Rh₂Ta in Pnma, orthorhombic, r2SCAN structure, axes b < a < c by r2SCAN + SOC + Boltzmann transport with a constant mean free path (remark: the same calculation in r2SCAN missed its lab check) → ordinary R_H at 295 K (H ∥ a, low-field limit, negative if electron-like) 2.79 ×10⁻¹⁰ m³/C, ordinary R_H at 295 K (H ∥ b, low-field limit, negative if electron-like) 9.66 ×10⁻¹⁰ m³/C, R_H (ordinary, B → 0, B ∥ c, T = 295 K, negative if electron-like) 10.8 ×10⁻¹⁰ m³/C, ordinary ⟨R_H⟩ (295 K, B → 0, orientation average) 7.73 ×10⁻¹⁰ m³/C
Al₂Ru₃B₂ in Cmmm, orthorhombic, r2SCAN structure, axes c < a < b by r2SCAN + SOC + Boltzmann transport with a constant mean free path (remark: the same calculation in r2SCAN missed its lab check) → ordinary R_H at 295 K (H ∥ a, low-field limit, negative if electron-like) 0.377 ×10⁻¹⁰ m³/C, ordinary R_H at 295 K (H ∥ b, low-field limit, negative if electron-like) 0.937 ×10⁻¹⁰ m³/C, R_H (ordinary, B → 0, B ∥ c, T = 295 K, negative if electron-like) 0.072 ×10⁻¹⁰ m³/C, ordinary ⟨R_H⟩ (295 K, B → 0, orientation average) 0.462 ×10⁻¹⁰ m³/C
BiPbPd₂ in Cm, monoclinic, r2SCAN structure, axes c < a < b by r2SCAN + Boltzmann transport with a constant mean free path (remark: this method missed its lab check; the mean Hall coefficient's sign depends on the scattering that is assumed; the bands' parts of the mean Hall coefficient nearly cancel, so unequal scattering could change even its sign) → ordinary ⟨R_H⟩ (295 K, B → 0, orientation average) 0.270 ×10⁻¹⁰ m³/C
Cu₄Pd in P4₂/m, tetragonal, r2SCAN structure by r2SCAN + SOC + Boltzmann transport with a constant relaxation time (remark: the same calculation in r2SCAN missed its lab check on Hall coefficients for a constant mean free path) → ordinary R_H at 295 K (H ∥ a, low-field limit, negative if electron-like) -1.13 ×10⁻¹⁰ m³/C, R_H (ordinary, B → 0, B ∥ c, T = 295 K, negative if electron-like) 0.464 ×10⁻¹⁰ m³/C, ordinary ⟨R_H⟩ (295 K, B → 0, orientation average) -0.598 ×10⁻¹⁰ m³/C
PbAu₂Ca₂ in P4/mbm, tetragonal, r2SCAN structure by LAK + Boltzmann transport with a constant relaxation time (remark: the same calculation in r2SCAN missed its lab check on Hall coefficients for a constant mean free path; the mean Hall coefficient's sign depends on the scattering that is assumed) → ordinary R_H at 295 K (H ∥ a, low-field limit, negative if electron-like) -0.048 ×10⁻¹⁰ m³/C, R_H (ordinary, B → 0, B ∥ c, T = 295 K, negative if electron-like) 4.43 ×10⁻¹⁰ m³/C, ordinary ⟨R_H⟩ (295 K, B → 0, orientation average) 1.45 ×10⁻¹⁰ m³/C
Rb2SbBr6 in Fm-3m, r2SCAN structure by PBEsol + Boltzmann transport with a constant relaxation time (remark: the same calculation in r2SCAN missed its lab check on Hall coefficients for a constant mean free path; without dispersion, so weakly bound layers or chains may lie too far apart) → ordinary Hall coefficient for ω_cτ ≪ 1 at 295 K (R_H < 0 for electrons) -9.68 ×10⁻¹⁰ m³/C
TlPt₅As in P4/mmm, tetragonal, r2SCAN structure by HSE06 + Boltzmann transport with a constant relaxation time (remark: the same calculation in r2SCAN missed its lab check on Hall coefficients for a constant mean free path; a component's sign depends on the scattering that is assumed) → ordinary R_H at 295 K (H ∥ a, low-field limit, negative if electron-like) 8.53 ×10⁻¹⁰ m³/C, R_H (ordinary, B → 0, B ∥ c, T = 295 K, negative if electron-like) 2.68 ×10⁻¹⁰ m³/C, ordinary ⟨R_H⟩ (295 K, B → 0, orientation average) 6.58 ×10⁻¹⁰ m³/C
LiB in P6₃/mmc, hexagonal, r2SCAN structure by LAK + Boltzmann transport with a constant mean free path (remark: the same calculation in r2SCAN missed its lab check; the lattice has imaginary phonons at 295 K in one or more functionals; the mean Hall coefficient's sign depends on the scattering that is assumed; so anisotropic that a polycrystal's value can lie far from the mean) → ordinary R_H at 295 K (H ∥ a, low-field limit, negative if electron-like) -5.77 ×10⁻¹⁰ m³/C, R_H (ordinary, B → 0, B ∥ c, T = 295 K, negative if electron-like) 0.520 ×10⁻¹⁰ m³/C, ordinary ⟨R_H⟩ (295 K, B → 0, orientation average) -3.68 ×10⁻¹⁰ m³/C
Mg2Pb in Pnma, r2SCAN structure, axes b < a < c by HSE06 + Boltzmann transport with a constant relaxation time (remark: the same calculation in r2SCAN missed its lab check on Hall coefficients for a constant mean free path; a component's sign depends on the scattering that is assumed) → ordinary R_H at 295 K (H ∥ a, low-field limit, negative if electron-like) -3.81 ×10⁻¹⁰ m³/C, ordinary R_H at 295 K (H ∥ b, low-field limit, negative if electron-like) -19.7 ×10⁻¹⁰ m³/C, R_H (ordinary, B → 0, B ∥ c, T = 295 K, negative if electron-like) -5.95 ×10⁻¹⁰ m³/C, ordinary ⟨R_H⟩ (295 K, B → 0, orientation average) -9.83 ×10⁻¹⁰ m³/C
LiGe in I4₁/amd, tetragonal, r2SCAN structure by HSE06 + Boltzmann transport with a constant relaxation time (remark: the same calculation in r2SCAN missed its lab check on Hall coefficients for a constant mean free path) → ordinary R_H at 295 K (H ∥ a, low-field limit, negative if electron-like) 8.13 ×10⁻¹⁰ m³/C, R_H (ordinary, B → 0, B ∥ c, T = 295 K, negative if electron-like) 2.48 ×10⁻¹⁰ m³/C, ordinary ⟨R_H⟩ (295 K, B → 0, orientation average) 6.25 ×10⁻¹⁰ m³/C
TaBaSe₃ in P6₃/mmc, hexagonal, r2SCAN structure by PBEsol + Boltzmann transport with a constant relaxation time (remark: the same calculation in r2SCAN missed its lab check on Hall coefficients for a constant mean free path; without dispersion, so weakly bound layers or chains may lie too far apart; so anisotropic that a polycrystal's value can lie far from the mean) → ordinary R_H at 295 K (H ∥ a, low-field limit, negative if electron-like) -1.48 ×10⁻¹⁰ m³/C, R_H (ordinary, B → 0, B ∥ c, T = 295 K, negative if electron-like) -35.4 ×10⁻¹⁰ m³/C, ordinary ⟨R_H⟩ (295 K, B → 0, orientation average) -12.8 ×10⁻¹⁰ m³/C
Li3Zn2Sn4 in P63/mmc, r2SCAN structure by PBEsol + Boltzmann transport with a constant relaxation time (remark: the same calculation in r2SCAN missed its lab check on Hall coefficients for a constant mean free path) → ordinary R_H at 295 K (H ∥ a, low-field limit, negative if electron-like) 15.9 ×10⁻¹⁰ m³/C, R_H (ordinary, B → 0, B ∥ c, T = 295 K, negative if electron-like) 13.8 ×10⁻¹⁰ m³/C, ordinary ⟨R_H⟩ (295 K, B → 0, orientation average) 15.2 ×10⁻¹⁰ m³/C
L10 CdPd, r2SCAN structure by r2SCAN + SOC + Boltzmann transport with a constant mean free path (remark: the same calculation in r2SCAN missed its lab check; the mean Hall coefficient's sign depends on the scattering that is assumed) → ordinary R_H at 295 K (H ∥ a, low-field limit, negative if electron-like) -0.393 ×10⁻¹⁰ m³/C, R_H (ordinary, B → 0, B ∥ c, T = 295 K, negative if electron-like) 0.816 ×10⁻¹⁰ m³/C, ordinary ⟨R_H⟩ (295 K, B → 0, orientation average) 0.010 ×10⁻¹⁰ m³/C
AlPt₂ in Pmma, orthorhombic, r2SCAN structure, axes b < c < a by r2SCAN + Boltzmann transport with a constant mean free path (remark: this method missed its lab check; the mean Hall coefficient's sign depends on the scattering that is assumed; the bands' parts of the mean Hall coefficient nearly cancel, so unequal scattering could change even its sign) → ordinary R_H at 295 K (H ∥ a, low-field limit, negative if electron-like) 0.722 ×10⁻¹⁰ m³/C, ordinary R_H at 295 K (H ∥ b, low-field limit, negative if electron-like) 1.78 ×10⁻¹⁰ m³/C, R_H (ordinary, B → 0, B ∥ c, T = 295 K, negative if electron-like) 15.0 ×10⁻¹⁰ m³/C, ordinary ⟨R_H⟩ (295 K, B → 0, orientation average) 5.83 ×10⁻¹⁰ m³/C
PbGa₅Ba₅ in P-6m2, hexagonal, r2SCAN structure by PBEsol + Boltzmann transport with a constant relaxation time (remark: the same calculation in r2SCAN missed its lab check on Hall coefficients for a constant mean free path; may not be converged) → ordinary R_H at 295 K (H ∥ a, low-field limit, negative if electron-like) 12.9 ×10⁻¹⁰ m³/C, R_H (ordinary, B → 0, B ∥ c, T = 295 K, negative if electron-like) -11.0 ×10⁻¹⁰ m³/C, ordinary ⟨R_H⟩ (295 K, B → 0, orientation average) 4.92 ×10⁻¹⁰ m³/C
Sn₂Ni₂La in I4/mmm, tetragonal, r2SCAN structure by HSE06 + Boltzmann transport with a constant mean free path (remark: the same calculation in r2SCAN missed its lab check) → ordinary R_H at 295 K (H ∥ a, low-field limit, negative if electron-like) 2.19 ×10⁻¹⁰ m³/C, R_H (ordinary, B → 0, B ∥ c, T = 295 K, negative if electron-like) -1.16 ×10⁻¹⁰ m³/C, ordinary ⟨R_H⟩ (295 K, B → 0, orientation average) 1.07 ×10⁻¹⁰ m³/C
C15 Rh₂La, r2SCAN structure by LAK + Boltzmann transport with a constant relaxation time (remark: the same calculation in r2SCAN missed its lab check on Hall coefficients for a constant mean free path) → ordinary Hall coefficient for ω_cτ ≪ 1 at 295 K (R_H < 0 for electrons) 2.63 ×10⁻¹⁰ m³/C
NiHf₂ in I4/mcm, tetragonal, r2SCAN structure by LAK + Boltzmann transport with a constant relaxation time (remark: the same calculation in r2SCAN missed its lab check on Hall coefficients for a constant mean free path; a component's sign depends on the scattering that is assumed) → ordinary R_H at 295 K (H ∥ a, low-field limit, negative if electron-like) 5.72 ×10⁻¹⁰ m³/C, R_H (ordinary, B → 0, B ∥ c, T = 295 K, negative if electron-like) 4.48 ×10⁻¹⁰ m³/C, ordinary ⟨R_H⟩ (295 K, B → 0, orientation average) 5.31 ×10⁻¹⁰ m³/C
InNi₂Ti₂ in P4₂/mnm, tetragonal, r2SCAN structure by HSE06 + Boltzmann transport with a constant relaxation time (remark: the same calculation in r2SCAN missed its lab check on Hall coefficients for a constant mean free path; so anisotropic that a polycrystal's value can lie far from the mean) → ordinary R_H at 295 K (H ∥ a, low-field limit, negative if electron-like) 3.58 ×10⁻¹⁰ m³/C, R_H (ordinary, B → 0, B ∥ c, T = 295 K, negative if electron-like) 8.87 ×10⁻¹⁰ m³/C, ordinary ⟨R_H⟩ (295 K, B → 0, orientation average) 5.34 ×10⁻¹⁰ m³/C
hexagonal close-packed Ru, r2SCAN structure by r2SCAN + SOC + Boltzmann transport with a constant mean free path (remark: the same calculation in r2SCAN missed its lab check) → ordinary R_H at 295 K (H ∥ a, low-field limit, negative if electron-like) 0.350 ×10⁻¹⁰ m³/C, R_H (ordinary, B → 0, B ∥ c, T = 295 K, negative if electron-like) 0.056 ×10⁻¹⁰ m³/C, ordinary ⟨R_H⟩ (295 K, B → 0, orientation average) 0.252 ×10⁻¹⁰ m³/C
Heusler CuNi₂Sb, r2SCAN structure by LAK + Boltzmann transport with a constant mean free path (remark: the same calculation in r2SCAN missed its lab check; the lattice has imaginary phonons at 295 K in one or more functionals) → ordinary Hall coefficient for ω_cτ ≪ 1 at 295 K (R_H < 0 for electrons) 0.578 ×10⁻¹⁰ m³/C
PtBaSb in P-6m2, hexagonal, r2SCAN structure by PBEsol + Boltzmann transport with a constant relaxation time (remark: the same calculation in r2SCAN missed its lab check on Hall coefficients for a constant mean free path; without dispersion, so weakly bound layers or chains may lie too far apart; so anisotropic that a polycrystal's value can lie far from the mean) → ordinary R_H at 295 K (H ∥ a, low-field limit, negative if electron-like) 3.57 ×10⁻¹⁰ m³/C, R_H (ordinary, B → 0, B ∥ c, T = 295 K, negative if electron-like) 6.82 ×10⁻¹⁰ m³/C, ordinary ⟨R_H⟩ (295 K, B → 0, orientation average) 4.65 ×10⁻¹⁰ m³/C
Pt₅Ba in P6/mmm, hexagonal, r2SCAN structure by r2SCAN + SOC + Boltzmann transport with a constant mean free path (remark: the same calculation in r2SCAN missed its lab check; the mean Hall coefficient's sign depends on the scattering that is assumed; may not be converged) → ordinary R_H at 295 K (H ∥ a, low-field limit, negative if electron-like) -0.677 ×10⁻¹⁰ m³/C, R_H (ordinary, B → 0, B ∥ c, T = 295 K, negative if electron-like) 2.56 ×10⁻¹⁰ m³/C, ordinary ⟨R_H⟩ (295 K, B → 0, orientation average) 0.402 ×10⁻¹⁰ m³/C
Ba₂NaO in Cmme, orthorhombic, r2SCAN structure, axes a < c < b by PBEsol + Boltzmann transport with a constant relaxation time (remark: the same calculation in r2SCAN missed its lab check on Hall coefficients for a constant mean free path; without dispersion, so weakly bound layers or chains may lie too far apart) → ordinary R_H at 295 K (H ∥ a, low-field limit, negative if electron-like) 5.42 ×10⁻¹⁰ m³/C, ordinary R_H at 295 K (H ∥ b, low-field limit, negative if electron-like) -10.4 ×10⁻¹⁰ m³/C, R_H (ordinary, B → 0, B ∥ c, T = 295 K, negative if electron-like) -7.76 ×10⁻¹⁰ m³/C, ordinary ⟨R_H⟩ (295 K, B → 0, orientation average) -4.26 ×10⁻¹⁰ m³/C
InNi₂La₂ in Pbam, orthorhombic, r2SCAN structure, axes c < a < b by LAK + Boltzmann transport with a constant relaxation time (remark: the same calculation in r2SCAN missed its lab check on Hall coefficients for a constant mean free path; so anisotropic that a polycrystal's value can lie far from the mean) → ordinary R_H at 295 K (H ∥ a, low-field limit, negative if electron-like) -0.086 ×10⁻¹⁰ m³/C, ordinary R_H at 295 K (H ∥ b, low-field limit, negative if electron-like) -2.09 ×10⁻¹⁰ m³/C, R_H (ordinary, B → 0, B ∥ c, T = 295 K, negative if electron-like) -12.3 ×10⁻¹⁰ m³/C, ordinary ⟨R_H⟩ (295 K, B → 0, orientation average) -4.83 ×10⁻¹⁰ m³/C
ZnIr₂B₂ in I4/mmm, tetragonal, r2SCAN structure by r2SCAN + Boltzmann transport with a constant relaxation time (remark: this method missed its lab check on Hall coefficients for a constant mean free path; so anisotropic that a polycrystal's value can lie far from the mean) → ordinary R_H at 295 K (H ∥ a, low-field limit, negative if electron-like) 33.8 ×10⁻¹⁰ m³/C, R_H (ordinary, B → 0, B ∥ c, T = 295 K, negative if electron-like) -1.10 ×10⁻¹⁰ m³/C, ordinary ⟨R_H⟩ (295 K, B → 0, orientation average) 22.2 ×10⁻¹⁰ m³/C
alpha-Nb₂C in Pnma, orthorhombic, r2SCAN structure, axes b < c < a by r2SCAN + SOC + Boltzmann transport with a constant mean free path (remark: the same calculation in r2SCAN missed its lab check) → ordinary R_H at 295 K (H ∥ a, low-field limit, negative if electron-like) -13.4 ×10⁻¹⁰ m³/C, ordinary R_H at 295 K (H ∥ b, low-field limit, negative if electron-like) -27.0 ×10⁻¹⁰ m³/C, R_H (ordinary, B → 0, B ∥ c, T = 295 K, negative if electron-like) -11.8 ×10⁻¹⁰ m³/C, ordinary ⟨R_H⟩ (295 K, B → 0, orientation average) -17.4 ×10⁻¹⁰ m³/C
Ga₃Nb₅ in I4/mcm, tetragonal, r2SCAN structure by r2SCAN + SOC + Boltzmann transport with a constant relaxation time (remark: the same calculation in r2SCAN missed its lab check on Hall coefficients for a constant mean free path; a component's sign depends on the scattering that is assumed; may not be converged; so anisotropic that a polycrystal's value can lie far from the mean) → ordinary R_H at 295 K (H ∥ a, low-field limit, negative if electron-like) 3.68 ×10⁻¹⁰ m³/C, R_H (ordinary, B → 0, B ∥ c, T = 295 K, negative if electron-like) 0.623 ×10⁻¹⁰ m³/C, ordinary ⟨R_H⟩ (295 K, B → 0, orientation average) 2.66 ×10⁻¹⁰ m³/C
Re₂Sc₅C₇ in Cmmm, orthorhombic, r2SCAN structure, axes c < a < b by HSE06 + Boltzmann transport with a constant mean free path (remark: the same calculation in r2SCAN missed its lab check; a component's sign depends on the scattering that is assumed; so anisotropic that a polycrystal's value can lie far from the mean) → ordinary R_H at 295 K (H ∥ a, low-field limit, negative if electron-like) 6.53 ×10⁻¹⁰ m³/C, ordinary R_H at 295 K (H ∥ b, low-field limit, negative if electron-like) -2.59 ×10⁻¹⁰ m³/C, R_H (ordinary, B → 0, B ∥ c, T = 295 K, negative if electron-like) 13.8 ×10⁻¹⁰ m³/C, ordinary ⟨R_H⟩ (295 K, B → 0, orientation average) 5.91 ×10⁻¹⁰ m³/C
HfPtSi in Pnma, r2SCAN structure, axes b < a < c by LAK + Boltzmann transport with a constant relaxation time (remark: the same calculation in r2SCAN missed its lab check on Hall coefficients for a constant mean free path; its Fermi surface is small, so slight doping could change this greatly; the mean Hall coefficient's sign depends on the scattering that is assumed) → ordinary R_H at 295 K (H ∥ a, low-field limit, negative if electron-like) -103 ×10⁻¹⁰ m³/C, ordinary R_H at 295 K (H ∥ b, low-field limit, negative if electron-like) 56.6 ×10⁻¹⁰ m³/C, R_H (ordinary, B → 0, B ∥ c, T = 295 K, negative if electron-like) 19.2 ×10⁻¹⁰ m³/C, ordinary ⟨R_H⟩ (295 K, B → 0, orientation average) -9.19 ×10⁻¹⁰ m³/C
Ni2ScAl in Fm-3m by PBEsol + Boltzmann transport with electron-phonon scattering (remark: the same calculation in r2SCAN missed its lab check on Hall coefficients for a constant mean free path) → ordinary Hall coefficient for ω_cτ ≪ 1 at 295 K (R_H < 0 for electrons) 1.41 ×10⁻¹⁰ m³/C, phonon-limited Hall mobility μ_H at 295 K 11 cm²/(V s)
hexagonal ZrP in P6₃/mmc, hexagonal, r2SCAN structure by PBEsol + Boltzmann transport with a constant relaxation time (remark: the same calculation in r2SCAN missed its lab check on Hall coefficients for a constant mean free path) → ordinary R_H at 295 K (H ∥ a, low-field limit, negative if electron-like) -15.3 ×10⁻¹⁰ m³/C, R_H (ordinary, B → 0, B ∥ c, T = 295 K, negative if electron-like) -6.93 ×10⁻¹⁰ m³/C, ordinary ⟨R_H⟩ (295 K, B → 0, orientation average) -12.5 ×10⁻¹⁰ m³/C